Simulation summary

compound	case	theory	remark	result
a-GaZnO (Ga:Zn = 5:1)	O vacancy holding one H (charge 0; as H on metal; the missing O was bonded to 2 Ga and 1 Zn; nearest metals Ga at 1.8 Å, Ga at 2.0 Å, Zn at 2.4 Å, Ga at 3.1 Å and Ga at 3.1 Å)	hybrid DFT (HSE06)	not checked against measurements; a learned potential made the glass	energy above the average of the two neighbouring charge states (positive values indicate a form that is never stable) 1.29 eV
bare r-TiO2(110) (rutile phase)	Cl atom (in Cl3Hf; bonded to Hf, and to Ti of the surface; one of 2 alike) of the adsorbed product of the step HfCl4 → HfCl3* + Cl*, adsorbed at an areal density of 0.87/nm²	r2SCAN ΔSCF on r2SCAN+rVV10 geometries	its lab check passed, but had no case like this; the product may have lower forms	EB(Cl 2p3/2) (adsorbate-free surface E_vac = 0, calibrated to one experimental line) 204.35 eV